Computed values

| Crystal | Space group | Case | Method | Remark | Result |
|---|---|---|---|---|---|
| platinum monogermanide (PtGe) | No. 194 | same cell size and shape as NiGe | PBEsol | - | density of states within about 0.2 eV of the Fermi level 0.267 states/eV per atom |
| SnGe3Se4 | No. 47 | - | r2SCAN | - | density 5.774 g/cm³; mean distance to the nearest neighbour 2.826 Å; lattice constant a 4.044 Å; lattice constant b 5.729 Å; lattice constant c 8.100 Å; mean distance from the Se site to its 6 nearest neighbours 2.863 Å |
| GeSi5 | No. 13 | (001) biaxial strain, ε = +3% | BEEF-vdW | doubtful: the gap is so narrow that the bands may be inverted | hole mass (harmonic mean over directions) 0.185 m_e |
| GaInLa6 | No. 187 | 2 GPa | BLYP | - | calculated band gap 0.0 eV |
| Lu2Mg2O5 | No. 194 | - | PBEsol | - | energy of formation -3.1 eV/atom |
| CuCs5O2Te | No. 123 | - | SevenNet-0 (machine-learned potential) | - | bulk modulus 17 GPa |
| ReRh5Ni2 | I4/mmm | at 8 GPa | PBEsol | - | volume 13 Å³/atom |
| europium(III) oxybromide (EuOBr) | No. 129 | +2.4% [001] uniaxial strain, lateral dimensions fixed | rev-vdW-DF2 | - | density of states within about 0.2 eV of the Fermi level 1.838 states/eV per atom; spin polarisation near the Fermi level 100 %; largest spin moment on one atom 6.089 μB; energy relative to the unstrained cell 0.302 meV/atom; uniaxial stress, positive in tension 0.409 GPa |
| TiHfN | No. 129 | - | BEEF-vdW | without LO-TO splitting | top optical phonon 499 cm-1 |
| SeO2 | Pmc21 | at 1 GPa | HSE06+D3 | - | calculated band gap 5.2 eV |
| Pd3ScMg2 | No. 123 | - | M06-SX | - | density of states within about 0.2 eV of the Fermi level 0.291 states/eV per atom |
| GaLiK2F6 | No. 225 | 10 GPa | PBEsol+D3(BJ) | doubtful | hole mass (harmonic mean over directions) 2.245 m_e |
| Al4Cu3Co | No. 123 | - | MACE-MPA-0 (machine-learned potential) | - | energy of formation -0.3 eV/atom |
| CdI2-type hafnium(IV) sulfide | - | - | rev-vdW-DF2 | - | elastic constant C13 8.56 GPa; elastic constant C33 40.57 GPa; elastic constant C44 11.47 GPa; Poisson's ratio (Hill average) 0.213 |
| OCl2 | I41/amd | at 2 GPa | vdW-DF2 | - | volume 20 Å³/atom |
| V2Ba3O7 | No. 139 | ferromagnetic | r2SCAN | - | lattice constant a 3.964 Å; lattice constant c 21.07 Å; density 6.280 g/cm³; mean distance to the nearest neighbour 2.152 Å |
| YSi3 | No. 63 | 2 GPa | LDA | - | volume 18 Å³/atom |
| PdCoAs | No. 129 | - | WC | - | reflectance at 589 nm 50.46 %; refractive index at 589 nm 3.158; extinction coefficient at 589 nm 2.865; refractive index at 193 nm 1.951; extinction coefficient at 193 nm 1.981 |
| GaIn4Sb2As3 | No. 8 | - | PET-OMAD-S (machine-learned potential) | - | bulk modulus 49 GPa |
| gahnite (zinc aluminate) | - | (111) biaxial strain, ε = +2.4% | evGW0@PBEsol | - | calculated smallest direct gap 6.317 eV |
| Al3Co | No. 194 | +2.25% [0001] uniaxial strain | MEAM (force field) | - | volume 15 Å³/atom |
| gadolinium ditelluride (GdTe2) | No. 129 | +2% [001] uniaxial strain, lateral dimensions fixed | PBEsol | - | mean distance to the nearest neighbour 3.185 Å; shortest distance from Gd to its first shell of neighbours 3.227 Å; longest distance from Gd to its first shell of neighbours 3.290 Å |
| MnIrPt6 | I4/mmm | - | PBEsol | - | volume 15 Å³/atom |
| Zn2Ge3 | No. 12 | - | PBEsol | - | mean distance from the Zn site to its 9 nearest neighbours 2.814 Å |
| NiZr2HfSi4 | No. 6 | same cell size and shape as HfTi2NiSi4 | PBEsol | - | density of states within about 0.2 eV of the Fermi level 0.442 states/eV per atom |
| PtRaCl6 | No. 166 | (0001) biaxial strain, ε = +1.5% | r2SCAN | - | calculated band gap 1.9 eV |
| WMn3O6 | No. 148 | - | r2SCAN | not the ground state; doubtful | mean electron mass 1.84 m_e |
| La2ScNi9 | R-3m | on the lattice of La2YNi9 | r2SCAN | - | mean distance to the nearest neighbour 2.537 Å; mean distance from the Sc site to its 20 nearest neighbours 3.082 Å |
| Ru2CeMgP2 | No. 164 | - | PET-OMat-S (machine-learned potential) | - | shear modulus (Hill average) 70.35 GPa; Young's modulus (Hill average) 178.7 GPa; elastic constant C11 246.0 GPa; elastic constant C12 87.82 GPa; elastic constant C13 74.70 GPa; elastic constant C33 205.8 GPa |
| Mo2TiS8 | No. 164 | - | r2SCAN+D3(BJ) | - | energy of formation -0.6 eV/atom |
| HgZnSeTe | Cc | - | HSE06 | - | calculated band gap 0.9 eV |
| K2H4CoSe2O10 | No. 2 | - | HSE06 | - | largest spin moment on one atom 2.731 μB; median energy of the optical transitions 14.26 eV |